Calculated properties

According to GGA-PBE, ordered Sn₀.₅Si₀.₅O₂ in I-4 (remark: doubtful: it includes the strain energy of another functional's geometry) has a formation energy from the elements of -1.99 eV atom⁻¹.

At the GGA-PBEsol level, lutetium nickel borocarbide (LuNi₂B₂C) in I4/mmm shows a formation energy from the elements of -0.54 eV atom⁻¹.

According to optB86b-vdW, Ag1 In2 Ni3 in P-6m2 has a formation energy from the elements of -0.04 eV atom⁻¹.

At the r²SCAN+SOC level, Nb1 Rh1 in P6₃/mmc shows a formation energy from the elements of -0.12 eV atom⁻¹.

At the GGA-PBEsol level, C1 N3 Ti3 V1 in P4mm shows a formation energy from the elements of -1.51 eV atom⁻¹.

According to GGA-PBEsol, C6 Y1 in Pm-3m has a formation energy from the elements of 2.00 eV atom⁻¹.

According to LDA, F3 Li1 Pb1 in Pm-3m has a formation energy from the elements of -2.73 eV atom⁻¹.

According to LDA, RuOs3Si4 in Im-3m has a formation energy from the elements of -0.47 eV atom⁻¹.